First-principles data

Ba2Pt2In [C2/c] / DFT (r2SCAN) / V/N: 27.6 Å³ per atom
8H-SiC [P63mc], Mn substituting for Si (site 2 of 4), 3.12% Mn / PBEsol+DMFT / maximum long-time d-shell magnetic moment in the paramagnetic phase: 2.976 μB / highest instantaneous on-site magnetic moment of the d electrons: 3.281 μB
trigonal ordered Mg0.5Zn0.5Se [P3m1], neutral V_Zn (site 2 of 3), pure-element reservoirs, 36-atom supercell / DFT (r2SCAN) / E_f: 4.00 eV
ZrFeZn4 [F-43m], Ni substituting for Fe, 1 in 4 / hybrid DFT (HSE06) / theoretical energy gap between occupied and unoccupied states: 0.000 eV
Pt3Ag2, film with its surfaces parallel to the (0001) planes, approximately 12 Å thick, with Ru on the outermost Pt sites / rev-vdW-DF2 / total magnetic moment per atom: 0.42 μ_B/atom
cubic Fr2TaCl6 (111) [Fm-3m], film 12.0 angstroms in thickness / DFT-PBEsol / D(E) averaged from about 0.2 eV below to about 0.2 eV above EF: 1.272 states/eV per atom
tetragonal CsTl2NbTe4 (100) [I-42m], film 8.2 angstroms in thickness / hybrid DFT (HSE06) / average nearest-neighbour interatomic distance: 2.918 Å / film thickness measured between the outermost atomic centers: 7.685 Å / minimum nearest-neighbour distance: 2.568 Å
monoclinic tungsten diarsenide (WAs2) [C2/m], Ta_W, 16.7% Ta substitution / r²SCAN+rVV10 / D(E) averaged from about 0.4 eV below to about 0.4 eV above EF: 0.397 states/eV per atom